Calculated properties

When perovskite RhTbO3 (temp. 600 K) is calculated with DFT (r2SCAN), the median free path (heat carriers) is 8.0 nm, the median speed (heat carriers) is 2.6 km/s and the median lifetime (heat carriers) is 2.3 ps.

When YF3 (space group P6_3cm, #185) is calculated with DFT (r2SCAN), the largest electrons' part of the Pockels coefficient is 0.01 pm/V.

We ran r2SCAN+rVV10 on AlCdSbS (space group R3m, #160) (temp. 300 K) and found that its frequency below which heat is carried (50%) is 38 cm-1 and its frequency below which heat is carried (90%) is 83 cm-1.

When p-type conduction in PtBa8Si2O14 (space group C2/m, #12) is calculated with HSE06 with spin–orbit coupling (remark: The holes are so heavy that they may hop rather than move in bands, which the calculation assumes), the Seebeck coefficient at 900 K (doping 1e+18 per cm³) is 751 μV/K, the Seebeck coefficient at 900 K (doping 1e+19 per cm³) is 553 μV/K and the Seebeck coefficient at 900 K (doping 1e+20 per cm³) is 354 μV/K.

We ran r2SCAN+rVV10 on Ga5As3Se3 (space group Pmm2, #25) (temp. 600 K) and found that its median speed (heat carriers along the worst direction) is 1.4 km/s and its median lifetime (heat carriers along the worst direction) is 25 ps.

When NiLa2BaO5 (space group Immm, #71) is calculated with r2SCAN+U, the formation energy is -3.01 eV per atom.

When Ga2ZnTe4 (space group I-42m, #121) (temp. 300 K) is calculated with r2SCAN+rVV10, the cubic forces at classical thermal displacements percent of harmonic is 19, the four phonon percent of heat carrying phonons scattering is 8 and the tunnelling percent of conductivity is 1.

When Ho2ZnS2O14Te2 (space group P-1, #2) is calculated with DFT (r2SCAN), the rms displacement at 298 K (Te, a) is 0.075 Å, the rms displacement at 298 K (Te, b) is 0.083 Å, the rms displacement at 298 K (Te, c) is 0.078 Å, the rms displacement at 298 K (S, a) is 0.089 Å, the rms displacement at 298 K (S, b) is 0.078 Å and the rms displacement at 298 K (S, c) is 0.076 Å.